Calculated properties

PW6B95-D3(BJ)//ωB97X-D3(BJ) run on gas-phase reaction HfCl4 + Si(OCH3)(OSiH3)3 → Hf(CH3O)Cl3 + SiCl(OSiH3)3, second reactant: a molecular model of a methoxy group; surface modeled: silica (remark: not checked against measurements; the saddle lies below the separated products; another of the model's groups binds in the highest saddle, which may lie too low) finished: enthalpic barrier at 298 K from infinitely separated reactants along the singlet reaction path = -12.1 kJ/mol
ωB97M-V//ωB97X-D3(BJ) run on gas-phase reaction CH3CH2OH + Si(CH3)(OSiH3)3 → CH4 + Si(OSiH3)3(OCH2CH3), second reactant: a molecular model of a methyl; surface modeled: a low-k organosilicate (remark: not checked against measurements) finished: enthalpic barrier at 298 K from infinitely separated reactants along the singlet reaction path = 159.2 kJ/mol
PBE0-D3(BJ)//ωB97X-D3(BJ) run on gas-phase reaction Zr(N(CH3)2)4 + SiH3NHSiH3 → Zr(N(SiH3)2)(N(CH3)2)3 + HN(CH3)2, second reactant: a molecular model of an imide bridge; surface modeled: silicon nitride (remark: not checked against measurements) finished: enthalpic barrier at 298 K from infinitely separated reactants along the singlet reaction path = -18.7 kJ/mol
r²SCAN-D4//ωB97X-D3(BJ) run on gas-phase reaction Mo(cyclo[CH2CHCHCHCHCHCH])(CO)2 + HOSiH2OSiH2OH → MoH(cyclo[CH2CHCHCHCHCHCH])(OSiH2OSiH2OH)(CO)2, second reactant: a molecular model of a pair of neighbouring silanols; surface modeled: silica (remark: not checked against measurements; a proton relay through the neighboring OH wasn't searched, and can be far lower) finished: enthalpic barrier at 298 K from infinitely separated reactants along the singlet reaction path = -30.4 kJ/mol